With r2SCAN+rVV10, we obtain for the reaction Hf(NMe2)4 → HfC8H24N4(H)* (in which the surface's O-H bond parts, with what it took from the surface in brackets; Hf(NMe2)4 = tetrakis(dimethylamido)hafnium) at a full inhibitor layer of phenylphosphonic acid (bound by PhPO3H2 + OH* → PC6H5O3* + H* + H2O; 3.3 per nm²) on a-HfO2 slab with 6.7 surface OH per nm² (A = 1.19 nm² per cell) (remark: one patch of a glass that a learned potential made) a Bader charge of the reacting O atom at the transition state of -1.29 e, a Bader charge of the reacting H atom at the transition state of 0.57 e and a Bader charge of the reacting N atom at the transition state of -1.19 e.

With r2SCAN+rVV10, we obtain for the reaction O-[C3H9Si]* + Al(iBu)3 → O-Al(iBu)2* + [C3H9Si]iBu (Al(iBu)3 = triisobutylaluminium) at a full inhibitor layer of (dimethylamino)trimethylsilane (bound by SiMe3(NMe2) + H* → SiC3H9* + C2H7N; 0.7 per nm²) on methylated amorphous SiO2 (a model of SiOCH), with 2.8 Si-CH3 and 1.4 OH per nm² (1.45 nm² cell) (remark: one patch of a glass that a learned potential made; the slab may have a lower form) a Bader charge of the reacting O atom at the transition state of -1.72 e, a Bader charge of the reacting Si atom at the transition state of 2.88 e, a Bader charge of the reacting Al atom at the transition state of 2.40 e and a Bader charge of the reacting C atom at the transition state of -0.70 e.